We ran RPBE at r2SCAN's lattice on interstitial Al in diamond cubic Si (Fd-3m) (charge +1, Td symmetry) and found that its average Al–Si bond length (4 bonds of the defect Al, 64-site supercell, single k-point) is 2.486 Å.